Computed values

[DFT-r2SCAN] Bi2MoO6 (Pca21): theoretical density = 8.07 g/cm³, signed distance to the hull of all other phases (positive above) = -19 meV per atom, cohesion energy = 4.77 eV per atom [measured: density = 8.25 g/cm³ (γ, X-ray density, X-ray diffraction)]
[DFT-r2SCAN] MoLaN3 (Pna21): theoretical density = 7.01 g/cm³, cohesion energy = 5.88 eV per atom
[DFT-r2SCAN] Eu3BN3 (P4/mmm): theoretical density = 7.58 g/cm³, signed distance to the hull of all other phases (positive above) = -40 meV per atom, cohesion energy = 5.12 eV per atom, density of states at the Fermi energy = 0.33 per eV per atom
[DFT-r2SCAN] LaRhAs (I41md): theoretical density = 7.96 g/cm³, cohesion energy = 5.37 eV per atom, density of states at the Fermi energy = 0.49 per eV per atom
[DFT-r2SCAN] Co2BaSe4 (I4/m): theoretical density = 5.53 g/cm³, signed distance to the hull of all other phases (positive above) = 118 meV per atom, cohesion energy = 3.89 eV per atom, density of states at the Fermi energy = 0.75 per eV per atom
[r2SCAN+U+rVV10] MnMgF4 (Pnc2): theoretical density = 3.68 g/cm³, signed distance to the hull of all other phases (positive above) = 11 meV per atom
[DFT-r2SCAN] CdGeO3 (cadmium metagermanate) (C2/c): theoretical density = 5.94 g/cm³, signed distance to the hull of all other phases (positive above) = 5 meV per atom, cohesion energy = 4.33 eV per atom [measured: density = 5.7 g/cm³ (diopside type, direct density measurement)]
[r2SCAN+rVV10] Cd2Mg2SeS3 (Pmc21): theoretical density = 3.80 g/cm³, signed distance to the hull of all other phases (positive above) = 36 meV per atom, cohesion energy = 3.47 eV per atom